Simulation summary

amorphous SiO2 with 4.1 OH/nm², functionalized by O-H* + MoOCl4 → O-MoOCl3* + HCl, reaction MoOCl3* + H2 → MoHOCl2* + HCl, 1.45 nm² cell, gas at 10 Pa
functional: transition-state theory on optB88-vdW//r²SCAN+rVV10
remark: not checked against measurements; one patch of a glass that a learned potential made; the slab has a lower form
Arrhenius activation energy of the reaction from the adsorbed state (250 °C): 1.29 eV
log10 of the rate constant of the reaction from the adsorbed state in s⁻¹ (250 °C): -3.4
log10 of the reverse rate constant in s⁻¹ (250 °C): 6.0
Arrhenius activation energy of desorption of the gaseous product (250 °C): 0.36 eV
log10 of the rate constant of desorption of the gaseous product in s⁻¹ (250 °C): 11.2
log10 of the reaction probability per collision (250 °C): -15.3